First-principles data

* Ni-Pt-Al compound NiPtAl₂ (space group Fm3̄m, no. 225): DFT (r2SCAN) shear modulus 54.9 GPa, Young's modulus 150 GPa, Poisson ratio 0.37, density 9.71 g/cm³, hydrostatic bulk modulus 191 GPa, universal anisotropy index 4.4
* tin fluoride SnF₃ (space group Fm3̄m, no. 225): DFT (r2SCAN) shear modulus 15.4 GPa, Young's modulus 42.4 GPa, Poisson ratio 0.37, density 3.54 g/cm³, hydrostatic bulk modulus 54.7 GPa, universal anisotropy index 13
* Fe-Ni-Cu compound FeNi₆Cu (space group P6̄m2, no. 187): DFT (r2SCAN) shear modulus 85.6 GPa, Young's modulus 226 GPa, Poisson ratio 0.32, density 9.06 g/cm³, hydrostatic bulk modulus 206 GPa, universal anisotropy index 0.30
* ScCo2CP (space group Cmcm): DFT (r2SCAN) shear modulus 94.2 GPa, Young's modulus 245 GPa, Poisson ratio 0.30, density 5.92 g/cm³, hydrostatic bulk modulus 202 GPa, universal anisotropy index 0.35
* La2AsS (space group R-3m): r²SCAN+rVV10 shear modulus 45.1 GPa, Young's modulus 114 GPa, Poisson ratio 0.26, density 5.84 g/cm³, hydrostatic bulk modulus 78.5 GPa, universal anisotropy index 1.3
* MgZrPdAu (space group F-43m): DFT (r2SCAN) shear modulus 31.3 GPa, Young's modulus 87.0 GPa, Poisson ratio 0.39, density 9.65 g/cm³, hydrostatic bulk modulus 130 GPa, universal anisotropy index 0.23
* Ba-Pd-In compound Ba₂Pd₂In (space group Cmmm, no. 65): DFT (r2SCAN) shear modulus 18.8 GPa, Young's modulus 49.2 GPa, Poisson ratio 0.31, density 6.78 g/cm³, hydrostatic bulk modulus 42.1 GPa, universal anisotropy index 0.49
* Ca-Pd-Au compound CaPdAu (space group Imma, no. 74): DFT (r2SCAN) shear modulus 39.2 GPa, Young's modulus 104 GPa, Poisson ratio 0.33, density 9.56 g/cm³, hydrostatic bulk modulus 101 GPa, universal anisotropy index 0.46